## Zn2Nb2Se5 in P1, #1
r2SCAN+rVV10 results
remark: the magnetic order is undecided
net magnetic moment μ: 0.05 Bohr magnetons per atom

## Ni3Bi2S2 in Pmmn
r2SCAN+rVV10 results
net magnetic moment μ: 0.00 Bohr magnetons per atom

## Ta3Fe3BiSb2 in P3m1, #156
r2SCAN results
compression modulus: 182 GPa

## Ta2NbC3 in Immm, #71
r2SCAN results
compression modulus: 331 GPa

## MoF6·H2O in C2
HSE06 results
calculated band-gap energy: 4.64 eV

## Mo9Si in P2_1/c, #14
r2SCAN results
formation energy from the elements: -0.06 eV atom⁻¹

## ZnCoO2 in P3m1, #156
r2SCAN+U results
net magnetic moment μ: 0.00 Bohr magnetons per atom

## U2Os3Si in P6_3/mmc, #194, (0001)-oriented surface
r2SCAN results
E_vac − EF: 3.20 eV

## TiVGa in P6_3/mmc, #194, (10-12)-oriented surface
PBEsol results
surface formation energy: 2.27 J m-2

## Sr2Y2CP2 in P4/mmm, #123
r2SCAN results
remark: the magnetic order is undecided
largest atomic magnetic moment: 0.04 μ_B
saturation magnetic polarisation Js: 0.01 T
absolute DOS spin polarization at EF: 32 %

## LaNbV2Se5 in P1
r2SCAN+rVV10 results
net magnetic moment μ: 0.07 Bohr magnetons per atom

## Ti5Co2CuC5 in P4/mmm, #123, double counting: fixed, bands: pbesol, kelvin: 600
PBEsol+DMFT at 600 K with a fixed double counting, paramagnetic results
energy gap from paramagnetic DMFT: 0.0 eV
m*/m_band (DMFT): 2.29
Sommerfeld coefficient γ per formula unit from DMFT: 45.5 mJ/(mol K²)
maximum persistent local magnetic moment along one axis in the paramagnetic state (DMFT): 0.92 μ_B
largest DMFT instantaneous local moment m_inst along the spin quantisation axis: 1.61 μ_B

## MoPNSe3 in Amm2, #38
r2SCAN+rVV10 results
mean atomic volume: 21.6 Å³/atom

## silver diphosphide in P2_1/c, #14
r2SCAN results
calculated band-gap energy: 0.82 eV

## Ag4RuO5 in P-1, #2
HSE06 results
formation energy from the elements: -0.30 eV atom⁻¹

## Sr2RuO5 in P4/nmm
r2SCAN results
crystal density: 4.99 g/cc
ΔE vs. competing phases: 123 meV per atom
cohesive energy: 5.06 eV atom⁻¹
N(EF): 0.17 per eV per atom

## SnNbF6 in P-1
r2SCAN+rVV10 results
mean atomic volume: 15.6 Å³/atom

## Y2ZnS4 in Pnma
r2SCAN results
crystal density: 3.67 g/cc
ΔE vs. competing phases: 17 meV per atom
cohesive energy: 5.06 eV atom⁻¹

## TiCoZnSb2 in Pm, #6
r2SCAN+rVV10 results
mean atomic volume: 19.8 Å³/atom

## Bi2Cd2Mn3In4Te8 in Pmm2, #25
r2SCAN+rVV10 results
calculated lowest direct bandgap: 0.38 eV

## Ni3Te5 in P6_3/mmc, #194
r2SCAN+rVV10 results
formation energy from the elements: -0.23 eV atom⁻¹

## CoZnPF in P4/nmm
r2SCAN+rVV10 results
crystal density: 4.84 g/cc
ΔE vs. competing phases: 220 meV per atom
cohesive energy: 3.81 eV atom⁻¹
N(EF): 0.53 per eV per atom

## Bi2B9S9 in P-3m1
r2SCAN+rVV10 results
compression modulus: 44 GPa

## MgSi3 in P2_1/m, #11
r2SCAN results
ΔE vs. competing phases: 69 meV per atom
cohesive energy: 3.94 eV atom⁻¹